Computed values

Q: What does r2SCAN+rVV10//rev-vdW-DF2 give for N(CH3)2 adsorbed on Si/Ti-terminated Ti5Si3(0001) (1.44 nm² cell) (remark: not checked against measurements; the surface itself rearranges; a forced packing, past saturation; run without spin, with rev-vdW-DF2's change with spin added)?
A: The adlayer formation energy per adsorbate at 6.9 nm⁻², from CH4(g), NH3(g) and H2(g) is 2.16 eV.

Task: estimate the r2SCAN+rVV10//rev-vdW-DF2 result for NH adsorbed on Co/Si-terminated CoSi(100) (1.17 nm² cell) (remark: not checked against measurements; the surface itself rearranges; at best metastable in rev-vdW-DF2; the energy of spin polarization is rev-vdW-DF2's; the slab's lower magnetic state isn't used).
Answer: mean energy of formation per adsorbate from NH3(g) and H2(g) at 16.2 per nm² 0.45 eV

Task: estimate the rev-vdW-DF2 result for an adlayer of atomic H on Rh(211) (1.07 nm² cell).
Answer: average formation energy per adsorbate at a coverage of 0.9 nm⁻², relative to gas-phase H2 -0.56 eV, average formation energy per adsorbate at a coverage of 5.6 nm⁻², relative to gas-phase H2 -0.57 eV, average formation energy per adsorbate at a coverage of 9.4 nm⁻², relative to gas-phase H2 -0.51 eV, average formation energy per adsorbate at a coverage of 11.2 nm⁻², relative to gas-phase H2 -0.50 eV, average formation energy per adsorbate at a coverage of 13.1 nm⁻², relative to gas-phase H2 -0.49 eV and average formation energy per adsorbate at a coverage of 16.9 nm⁻², relative to gas-phase H2 -0.48 eV

Task: estimate the r2SCAN+rVV10//rev-vdW-DF2 result for adsorbed layer of B atoms on Mo(111) (1.2 nm² cell).
Answer: mean energy of formation per adsorbate from BH3(g) and H2(g) at 0.8 per nm² -1.33 eV, mean energy of formation per adsorbate from BH3(g) and H2(g) at 2.5 per nm² -2.03 eV, mean energy of formation per adsorbate from BH3(g) and H2(g) at 8.3 per nm² -1.89 eV, mean energy of formation per adsorbate from BH3(g) and H2(g) at 11.6 per nm² -1.86 eV, mean energy of formation per adsorbate from BH3(g) and H2(g) at 17.5 per nm² -1.73 eV and mean energy of formation per adsorbate from BH3(g) and H2(g) at 23.3 per nm² -1.63 eV

Q: What does r2SCAN+rVV10//rev-vdW-DF2 give for an adlayer of CH3O on Al-terminated Al3Ti(110) (1.4 nm² cell) (remark: not checked against measurements; the surface itself rearranges; at best metastable in rev-vdW-DF2)?
A: The adlayer formation energy per adsorbate at 10.7 nm⁻², from CH4(g), H2O(g) and H2(g) is -0.08 eV.

Task: estimate the rev-vdW-DF2 result for an adlayer of SiCl on Si-terminated tetragonal WSi2(112) (1.24 nm² cell) (remark: not checked against measurements; the surface itself rearranges; may be far too high, as forms that rebuild the surface were set aside).
Answer: adlayer formation energy per adsorbate at 4.8 nm⁻², from SiH4(g), HCl(g) and H2(g) -1.32 eV

Q: What does r2SCAN+rVV10//rev-vdW-DF2 give for an adlayer of MeCp on Ir(211) (1.82 nm² cell) (remark: not checked against measurements; a forced packing, past saturation)?
A: The mean energy of formation per adsorbate from CH4(g) and H2(g) at 3.8 per nm² is 5.55 eV and the mean energy of formation per adsorbate from CH4(g) and H2(g) at 4.4 per nm² is 6.36 eV.

Q: What does rev-vdW-DF2 give for an adlayer of CHC on Si-terminated HfSi(210) (axes b < c < a) (1.07 nm² cell) (remark: not checked against measurements; at best metastable in rev-vdW-DF2; a forced packing, past saturation)?
A: The mean energy of formation per adsorbate from CH4(g) and H2(g) at 9.4 per nm² is 3.73 eV.